DFT results

When the decomposition of adsorbed Al(N(CH3)2)F2 to adsorbed Al(N(CH3)2)F and an adsorbed fluorine atom on the aluminum-terminated (110) surface of γ-TiAl is calculated with r²SCAN+rVV10//rev-vdW-DF2 (remark: the same calculation in rev-vdW-DF2 missed its lab check; the slab's lower magnetic state isn't used), the forward activation barrier from the adsorbed reactant is 0.79 eV and the TS energy vs. gas-phase reactant is -2.02 eV.

When the reaction CHCHC(O)CCHC* → CCHC(O)CCHC* + H* on Mo(110) is calculated with optB88-vdW//rev-vdW-DF2 (remark: the same calculation in rev-vdW-DF2 missed its lab check), the forward activation barrier from the adsorbed reactant is 0.93 eV.

We ran r²SCAN+rVV10//rev-vdW-DF2 on the reaction Ru(acac)2(CO)2* → Ru(acac)(CO)2* + acac* on Ru(0001) precovered with 7.5 H per nm² (1.59 nm² cell, acac: acetylacetonate) (remark: the same calculation in rev-vdW-DF2 missed its lab check on clean surfaces' barriers; the saddle is mainly another motion than the bond's breaking) and found that its forward activation barrier from the adsorbed reactant is 0.80 eV.

We ran r²SCAN+rVV10//rev-vdW-DF2 on the reaction CH3NH2* → CH3NH* + H* on Al-terminated θ-CuAl2(001) (remark: the same calculation in rev-vdW-DF2 missed its lab check) and found that its forward activation barrier from the adsorbed reactant is 0.96 eV and its TS energy vs. gas-phase reactant is -0.27 eV.

When the elementary step OC(O)C(O)O* → 2CO2* on the Cu(111) surface is calculated with r²SCAN+rVV10//rev-vdW-DF2 (remark: the same calculation in rev-vdW-DF2 missed its lab check), the forward activation barrier from the adsorbed reactant is 1.05 eV.

We ran r²SCAN+rVV10//rev-vdW-DF2 on the loss of one O atom from adsorbed CO2 to the N/Ti-terminated TiN(100) surface, leaving CO* and O* (remark: the same calculation in rev-vdW-DF2 missed its lab check) and found that its forward activation barrier from the adsorbed reactant is 0.62 eV and its TS energy vs. gas-phase reactant is -0.53 eV.

When the reaction CH3C(CH)N* → CH2C(CH)N* + H* on Si-terminated hexagonal MoSi2(10-11) is calculated with optB88-vdW//rev-vdW-DF2 (remark: the same calculation in rev-vdW-DF2 missed its lab check), the forward activation barrier from the adsorbed reactant is 0.97 eV.

We ran r²SCAN+rVV10//rev-vdW-DF2 on the elementary step cyclo[C(CHCH3)CHCHCHCH]* → cyclo[C(CHCH2)CHCHCHCH]* + H* on the Rh(111) surface (remark: the same calculation in rev-vdW-DF2 missed its lab check; the slab's lower magnetic state isn't used) and found that its forward activation barrier from the adsorbed reactant is 0.57 eV and its TS energy vs. gas-phase reactant is -3.59 eV.

We ran rev-vdW-DF2 on the loss of one I atom from adsorbed NiI2 to the Al/Ni-terminated NiAl(110) surface, leaving NiI* and I* (remark: this method missed its lab check) and found that its forward activation barrier from the adsorbed reactant is 0.41 eV.

When the reaction Ta(CH3O)(NH3)* → Ta(CH3O)* + NH3* on N-terminated ε-TaN(10-11) is calculated with r²SCAN+rVV10//rev-vdW-DF2 (remark: the same calculation in rev-vdW-DF2 missed its lab check), the forward activation barrier from the adsorbed reactant is 0.69 eV.

When the reaction Ni(CH3CH(CH3)NCHCNCH(CH3)CH3)(iPr-dad)* → Ni(iPr-dad)* + CH3CH(CH3)NCHCNCH(CH3)CH3* on Si-terminated NiSi2(111) (iPr-dad: 1,4-diisopropyl-1,4-diazabutadiene) is calculated with optB88-vdW//rev-vdW-DF2 (remark: the same calculation in rev-vdW-DF2 missed its lab check), the forward activation barrier from the adsorbed reactant is 0.97 eV.

When the reaction CH2C(C)CH2* → CH2C(C)CH* + H* on Al-terminated RuAl(100) precovered with 1.9 tmm per nm² (1.07 nm² cell, tmm: trimethylenemethane) is calculated with r²SCAN+rVV10//rev-vdW-DF2 (remark: the same calculation in rev-vdW-DF2 missed its lab check on clean surfaces' barriers), the forward activation barrier from the adsorbed reactant is 1.89 eV, the transition-state energy relative to the separately adsorbed products is 0.30 eV and the change in transition-state energy from the clean surface, with both energies relative to the gas is 0.00 eV.

We ran rev-vdW-DF2 on the reaction Sc(Me-amd)2* → Sc(CH3NC(CH3)NCH2)(Me-amd)* + H* on Al/Sc-terminated Al3Sc(111) (Me-amd: N,N'-dimethylacetamidinate) (remark: this method missed its lab check) and found that its forward activation barrier from the adsorbed reactant is 0.93 eV.

When the elementary step cyclo[CH(O)CHCH2CHCHCH]* → cyclo[CH(O)CHCHCHCHCH]* + H* on the Ir(111) surface is calculated with RPBE//rev-vdW-DF2, the forward activation barrier from the adsorbed reactant is 0.77 eV.

When dissociation of adsorbed SiH2 into SiH* and H* on Si-terminated Mo3Si(110) is calculated with optB88-vdW//rev-vdW-DF2 (remark: the same calculation in rev-vdW-DF2 missed its lab check; the top lies below the separated reactants or products), the forward activation barrier from the adsorbed reactant is 0.21 eV.

When the reaction TiI4* → TiI3* + I* on Si-terminated C54-TiSi2(111) precovered with 10.3 Cl per nm² (1.36 nm² cell) is calculated with RPBE//rev-vdW-DF2 (remark: the surface itself rearranges; the layer rearranges into a lower form than its reference; it may split as it lands; the layer has a lower arrangement that the search missed; counts from the reactant's rearranged layer; the top may be too high, as its layer is in a higher form than the reactant's; may include a further rebuilding of the surface; the reactant is unbound in this method, so this means little), the forward activation barrier from the adsorbed reactant is 1.81 eV.

When the formation of Mo(NH2)(OH)* from MoO(NH3)* on the Mo/N-terminated (001) surface of β-Mo2N is calculated with rev-vdW-DF2 (remark: this method missed its lab check), the forward activation barrier from the adsorbed reactant is 1.22 eV.

We ran optB88-vdW//rev-vdW-DF2 on the reaction SiH2Cl* → SiH2* + Cl* on W(110) (remark: the same calculation in rev-vdW-DF2 missed its lab check) and found that its forward activation barrier from the adsorbed reactant is 0.27 eV.

We ran rev-vdW-DF2 on the loss of one H atom from adsorbed NH3 to the Ni/Si-terminated NiSi(111) surface, leaving NH2* and H* (remark: this method missed its lab check) and found that its forward activation barrier from the adsorbed reactant is 0.72 eV and its TS energy vs. gas-phase reactant is -0.45 eV.

When the reaction SiHCl3* → SiHCl2* + Cl* on Ni(111) is calculated with RPBE//rev-vdW-DF2 (remark: it probably has a faster way to split; the saddle is mainly another motion than the bond's breaking; the reactant is unbound in this method, so this means little), the forward activation barrier from the adsorbed reactant is 0.80 eV.

We ran rev-vdW-DF2 on the loss of one I atom from adsorbed SiHI3 to the Co/Si-terminated CoSi(100) surface, leaving SiHI2* and I* (remark: this method missed its lab check; an adsorbate has partly split; the barrier may be too low, as DFT didn't follow the whole path; it probably has a faster way to split) and found that its forward activation barrier from the adsorbed reactant is 0.26 eV.

When the reaction cyclo[CH(SiI2)CHCHCHCH]* → cyclo[CH(SiI)CHCHCHCH]* + I* on Si-terminated CoSi2(111) is calculated with RPBE//rev-vdW-DF2 (remark: the saddle has no imaginary mode on a rigid slab; the top lies below the separated reactants or products), the forward activation barrier from the adsorbed reactant is -0.04 eV.

We ran optB88-vdW//rev-vdW-DF2 on the reaction SiH2OC(CH3)(CHC(CH3)(O))* → acac* + SiH2* on Sc/Si-terminated ScSi(010) (axes c < a < b) (acac: acetylacetonate) (remark: the same calculation in rev-vdW-DF2 missed its lab check; the program warned about an electronic state) and found that its forward activation barrier from the adsorbed reactant is 0.41 eV.

When Ti(CH3)2Cl2* dissociation to Ti(CH3)Cl2* + CH3* on Al3Ti(110)-Al is calculated with RPBE//rev-vdW-DF2 (remark: the saddle has no imaginary mode on a rigid slab), the forward activation barrier from the adsorbed reactant is 0.46 eV.

We ran RPBE//rev-vdW-DF2 on the loss of one H atom from adsorbed Ir(CH2CHCH2)(CO)3 to the Al/Ir-terminated IrAl(110) surface, leaving Ir(CH2CHCH)(CO)3* and H* and found that its forward activation barrier from the adsorbed reactant is 0.90 eV and its TS energy vs. gas-phase reactant is -0.79 eV.

We ran RPBE//rev-vdW-DF2 on the reaction AlHBr2* → AlHBr* + Br* on Al-terminated Al3Ta(110) and found that its forward activation barrier from the adsorbed reactant is 0.54 eV and its TS energy vs. gas-phase reactant is -1.06 eV.

When splitting of Co(PF3)2* into Co(PF3)* + PF3* on the mixed aluminum/cobalt-terminated CoAl(110) surface is calculated with RPBE//rev-vdW-DF2 (remark: an earlier saddle may be higher; the saddle is mainly another motion than the bond's breaking), the forward activation barrier from the adsorbed reactant is 0.21 eV.

When *CoH(PF3) → *Co(PF3) + *H over Co(0001) is calculated with rev-vdW-DF2 (remark: this method missed its lab check; a ligand is bound by another atom than usual), the forward activation barrier from the adsorbed reactant is 0.08 eV.

When breakdown of N2 already adsorbed on mixed aluminum/rhodium-terminated RhAl(110) into 2 adsorbed nitrogen atoms is calculated with rev-vdW-DF2 (remark: this method missed its lab check; a much lower path may exist), the forward activation barrier from the adsorbed reactant is 3.14 eV and the TS energy vs. gas-phase reactant is 2.59 eV.

We ran optB88-vdW//rev-vdW-DF2 on C2H5(ads) → CH3CH(ads) + H(ads) on Si-terminated PtSi(011) (axes b < a < c) (remark: the same calculation in rev-vdW-DF2 missed its lab check) and found that its forward activation barrier from the adsorbed reactant is 1.85 eV.